[hybrid DFT (HSE06)] rhombohedral ZrTa2WC4(11-20) (R3m), film thickness 4.7 Å: density of states within about 0.2 eV of the Fermi level = 0.325 states/eV per atom
[DFT (PBEsol)] tetragonal Pd5HgP (P4/mmm), V_Pd (q = 0) (12-fold site), 28-atom host supercell: density of states within about 0.4 eV of the Fermi level = 0.413 states/eV per atom
[hybrid DFT (HSE06)] monoclinic CsRbHOCl (Cm), V_H (q = 0), 30-atom host supercell (remark: doubtful: the cell isn't fully relaxed): calculated widest gap near the Fermi level = 3.413 eV, calculated gap between filled and empty levels = 3.413 eV, net spin moment of the cell = 1 μB, largest spin moment on one atom = 0.940 μB
[DFT (r2SCAN)] monoclinic RbAgHgTe2(100) (C2/m), film thickness 13.7 Å: electron affinity = 3.46 eV
[r²SCAN+rVV10] PtPdTe3S, ultrathin sheet: density of states within about 0.4 eV of the Fermi level = 0.452 states/eV per atom
[DFT (r2SCAN)] Au3Ag3Ga (P63/m) (remark: doubtful: it includes the strain energy of another functional's geometry): formation energy = -0.04 eV per atom
[DFT (PBEsol)] MgAg2GeSe4 (I-4), (100) surface, 11.9 Å film: electron affinity = 4.96 eV
[hybrid DFT (HSE06)] orthorhombic ordered Cd0.8Hg0.2S0.8Te0.2(010) (Imm2), film thickness 8.5 Å: calculated band gap = 1.60 eV
[PBEsol+SOC] UFe8Al4 (I4/mmm), Co substituting for Fe (site 2 of 2), 12.5% Co (remark: doubtful): density of states within about 0.4 eV of the Fermi level = 1.098 states/eV per atom, largest spin moment on one atom = 1.773 μB, largest orbital moment on one atom, in size = 0.977 μB
[r²SCAN+D3(BJ)] tetragonal ordered Ta0.1Nb0.9(101) (P4/mmm), film thickness 6.4 Å: surface energy = 3.08 J/m²
[rVV10] orthorhombic SeS (P2_12_12_1), Sb_S (site 2 of 2), 1 of 16 replaced: net spin moment of the cell = 1 μB, largest spin moment on one atom = 0.232 μB
[optB86b-vdW] AsP3 (R3m): density of states within about 0.4 eV of the Fermi level = 0.185 states/eV per atom
[DFT (r2SCAN)] trigonal IrCu3Al6(11-20) (P3m1), film thickness 6.2 Å: mean distance to the nearest neighbour = 2.460 Å, distance between the film's outermost nuclei = 4.289 Å, shortest distance between two atoms = 2.395 Å
[HSE06+D3] rhombohedral ZrSHBr (R3m): hole mass (harmonic mean over directions) = 0.903 m_e
[mTASK] orthorhombic WReSe4 (Pmmn): density of states within about 0.4 eV of the Fermi level = 0.359 states/eV per atom
[hybrid DFT (HSE06)] trigonal Hf3W3C4Si2 (P3m1), W_Hf (q = 0) (site 2 of 3), 48-atom supercell, referenced to the pure elements (remark: doubtful: it includes the strain energy of another functional's geometry): formation energy = 1.61 eV
[DFT (PBEsol)] monoclinic SrZn3(100) (C2/m), film thickness 15.2 Å: work function = 3.06 eV
[vdW-DF] cubic Cs2SiH6 (Fm-3m), V_Si (q = 0), 36-atom supercell, referenced to the pure elements (remark: doubtful: it includes the strain energy of another functional's geometry): formation energy = 2.10 eV
[hybrid DFT (HSE06)] rhombohedral Ba8Rh3Ag (R-3m), Ag_Rh (q = 0), 24-atom supercell, referenced to the pure elements (remark: doubtful: it includes the strain energy of another functional's geometry): formation energy = 0.33 eV
[DFT (PBEsol)] W2Si3Ge (Amm2) (remark: doubtful: the cell and its end members may not have kept one structure): energy of mixing from WSi2 and WGe2 in the Cmcm structure = 24.18 meV/atom
[DFT-LDA] orthorhombic Sc3CoCu2(010) (Cmmm), film thickness 20.2 Å: density of states within about 0.2 eV of the Fermi level = 0.748 states/eV per atom, largest spin moment on one atom = 0.000 μB
[MACE-MPA-0 (machine-learned potential)] BaSrCu2Ge6 (Amm2): volume = 21.4 Å³ per atom
[PBEsol+SOC] rhombohedral GdZnPO(11-20) (R-3m), film thickness 3.9 Å: ionization energy = 4.64 eV
[mBEEF] hexagonal ZnTe(11-20) (P6_422), film thickness 11.4 Å (remark: doubtful: it includes the strain energy of another functional's geometry): surface energy = 0.31 J/m²; vs experiment: ZnTe (F-43m): surface energy = 0.56 J/m² ((110) face, fracture energy, fracture experiments)